DFT results

Calculations on a (0 1 1)-oriented surface of S4 Sc5 Se1 (space group Immm, No. 71) (outermost layer Se, subsurface Sc) with r2SCAN yield a WF of 3.75 eV.
With r2SCAN, we obtain for a (0 0 1)-oriented surface of Ir1 Si3 Y1 (space group I4mm, No. 107) (outermost layer half a layer of Y, subsurface Ir) a WF of 3.00 eV.
Calculations on a (10-11)-oriented surface of B6 Ca1 Ni12 (space group R-3m, No. 166) (outermost layer 2 Ni, subsurface Ni) with r2SCAN yield a WF of 4.64 eV.
Calculations on the (100) surface of Mg8AgZn2 (space group C2/m) (ending in Mg over Mg and MgZn) with r2SCAN yield a WF of 3.61 eV.
With r2SCAN, we obtain for a (1 0 1)-oriented surface of alpha-V$_3$S (outermost layer 2 S, subsurface V) a WF of 4.02 eV.
Calculations on a (0 0 1)-oriented surface of O47 W17 (space group P2/m, No. 10) (outermost layer W, subsurface O and O) with r2SCAN yield a WF of 5.16 eV.
Calculations on a (1 1 0)-oriented surface of spinel nickel cobalt sulphide (outermost layer S, subsurface Co) with r2SCAN yield a WF of 5.33 eV.